With DFT-PBE, we obtain for the point defect Sᵢ⁰ in 1T-niobium disulfide (P3̄m1, No. 164) ((0001) biaxial strain ε = +1%, 27-atom cell, Nb-rich limit) (remark: doubtful: it includes the strain energy of another functional's geometry) an E_f of 4.54 eV.

Calculations on the point defect Va_Al⁰ (site 3 of 3) in rhombohedral InAl₃O₆ (R3, No. 146) (vs. pure elements, 40 atoms/cell) with SevenNet-0 (machine-learned potential) yield an E_f of 10.70 eV.

With DFT-r2SCAN, we obtain for a neutral H interstitial in Ta4NbN5 (P-6m2) (40-atom cell, from the pure elements) an E_f of 1.06 eV.

With DFT (LDA), we obtain for the point defect Va_Pb⁰ (site 2 of 2) in orthorhombic Pb₄SnS₅ (Immm, No. 71) (vs. pure elements, 30 atoms/cell) an E_f of 1.59 eV.

Calculations on the point defect Al_Sb⁰ in trigonal In₂AlSbAs₂ (P3m1, No. 156) (vs. pure elements, 24 atoms/cell) with DFT (LDA) (remark: doubtful: it includes the strain energy of another functional's geometry) yield an E_f of 1.11 eV.

With DFT-PBE, we obtain for the point defect Si_W⁰ in orthorhombic W₂MoSi₆ (Fmmm, No. 69) (vs. pure elements, 27 atoms/cell) (remark: doubtful: it includes the strain energy of another functional's geometry) an E_f of 4.59 eV.

Calculations on the point defect Va_C⁰ (4-fold site) in rhombohedral Ga₄C (R3̄m, No. 166) (30-atom supercell, Ga-rich conditions) with PET-MAD-S 1.6 (machine-learned potential) yield an E_f of 1.98 eV.

Calculations on a neutral H interstitial in Sn3Ge3N8 (P-6) (28-atom cell, from the pure elements) with DFT-PBE yield an E_f of 2.30 eV.

With DFT-PBEsol, we obtain for the point defect Va_Ti⁰ in tetragonal TiCuAl₂ (P4/mmm, No. 123) (vs. pure elements, 32 atoms/cell) an E_f of 1.93 eV.

Calculations on the point defect Va_B⁰ in cristobalite-type boron phosphate (I4̄, No. 82) (vs. pure elements, 30 atoms/cell) with DFT-r2SCAN yield an E_f of 11.93 eV.

Calculations on the point defect Va_Ni⁰ in rhombohedral Pt₃NiAl₄ (R3, No. 146) (vs. pure elements, 32 atoms/cell) with PET-OMat-S (machine-learned potential) yield an E_f of 1.20 eV.

With MACE-MPA-0 (machine-learned potential), we obtain for the point defect Cd_Zn⁰ in rhombohedral Cd₃Zn₂O₅ (R3̄m, No. 166) (vs. pure elements, 30 atoms/cell) an E_f of 0.58 eV.

With DFT-PBE, we obtain for the point defect Te_W⁰ in trigonal WMoSe₂Te₂ (P3m1, No. 156) (vs. pure elements, 24 atoms/cell) (remark: doubtful: it includes the strain energy of another functional's geometry) an E_f of 3.98 eV.

Calculations on a neutral Zr vacancy in ZrTi3Si4 (Pm) (32-atom cell, from the pure elements) with SevenNet-0 (machine-learned potential) yield an E_f of 3.12 eV.

With PET-MAD-S 1.6 (machine-learned potential), we obtain for a neutral Si vacancy (next to 5 Ge, 4 Mo and 1 W) in WMoGe2Si2 (P4mm) (24-atom cell, from the pure elements) an E_f of 1.60 eV.

Calculations on the point defect Cᵢ⁰ in trigonal SnSi₅C₆ (P3m1, No. 156) (vs. pure elements, 48 atoms/cell) with PET-OMat-S (machine-learned potential) yield an E_f of 4.92 eV.

With PBE+D3, we obtain for the point defect Hᵢ⁰ in indium antimonide (32-atom supercell, Sb-rich conditions) (remark: doubtful: it includes the strain energy of another functional's geometry) an E_f of 0.95 eV.

With PET-MAD-S 1.6 (machine-learned potential), we obtain for the point defect Hgᵢ⁰ in tetragonal Hg₄S₂TeSe (P4̄m2, No. 115) (vs. pure elements, 32 atoms/cell) an E_f of 1.31 eV.

With DFT-PBEsol, we obtain for a neutral Li interstitial in SrCuO2 (Cmcm) (32-atom cell, from the pure elements) an E_f of -0.92 eV.

With SevenNet-l3i5 (machine-learned potential), we obtain for the point defect Va_Se⁰ (next to 3 Cd and 1 Zn) in trigonal CdZnSSe (P3m1, No. 156) (vs. pure elements, 32 atoms/cell) an E_f of 2.18 eV.

Calculations on the point defect Alᵢ⁰ in hexagonal ScAl₃C₃ (P6₃/mmc, No. 194) (vs. pure elements, 42 atoms/cell) with DFT-r2SCAN (remark: doubtful) yield an E_f of 4.25 eV.

Calculations on a neutral Ti-on-Al antisite (next to 8 Al, 3 Nb and 1 Ti) in TiNbAl6 (C2/m) (24-atom cell, from the pure elements) with DFT-PBE (remark: doubtful: it includes the strain energy of another functional's geometry) yield an E_f of 0.93 eV.

With r2SCAN+D3(BJ)-ATM, we obtain for the point defect Va_S⁰ (site 1 of 3) in monoclinic Au₂SnS₃ (Cc, No. 9) (vs. pure elements, 36 atoms/cell) (remark: doubtful: it includes the strain energy of another functional's geometry) an E_f of 1.47 eV.

With MACE-MPA-0 (machine-learned potential), we obtain for a neutral O interstitial in Ca3SiO (Imma) (30-atom cell, from the pure elements) an E_f of -4.38 eV.

Calculations on the point defect As_Ga⁰ (next to 3 As and 1 Sb) in rhombohedral Ga₃AlAs₂Sb₂ (R3m, No. 160) (vs. pure elements, 32 atoms/cell) with DFT-PBE yield an E_f of 1.43 eV.

Calculations on the point defect Va_Co⁰ (12-fold site) in hexagonal Co₂Al₅ (P6₃/mmc, No. 194) (28-atom supercell, Al-rich conditions) with DFT-PBEsol yield an E_f of 0.73 eV.

Calculations on the point defect Ge_Nb⁰ in trigonal niobium digermanide (P3₂12, No. 153) (27-atom supercell, Ge-rich conditions) with DFT (LDA) yield an E_f of 2.28 eV.

With PBE+D3(BJ), we obtain for the point defect Mo_W⁰ in hexagonal WMoS₂Se₂ (P6̄m2, No. 187) (vs. pure elements, 24 atoms/cell) an E_f of -0.37 eV.

Calculations on the point defect Oᵢ⁰ in hexagonal InCuGa₂O₄ (P6̄m2, No. 187) (vs. pure elements, 32 atoms/cell) with DFT-r2SCAN (remark: doubtful: it includes the strain energy of another functional's geometry) yield an E_f of -0.55 eV.

Calculations on the point defect Ta_Li⁰ in LiNbO3-type lithium tantalate (vs. pure elements, 40 atoms/cell) with optB88-vdW (remark: doubtful: it includes the strain energy of another functional's geometry) yield an E_f of 4.13 eV.

Calculations on the point defect Nᵢ⁰ in orthorhombic WTi₃Si₄ (Pmm2, No. 25) (biaxially strained by -0.5% in (001) (hexagonal {10-10}), supercell of 32 atoms, referenced to the elemental phases) with DFT-PBE yield an E_f of -0.79 eV.

With DFT-PBE, we obtain for the point defect Pb_Si⁰ in rhombohedral PbSiC₂ (R3m, No. 160) (biaxial ε∥ = -1%, (0001) plane in the ordered lattice's basis, cell size 28 atoms, μi at pure-element values) (remark: doubtful) an E_f of 2.69 eV.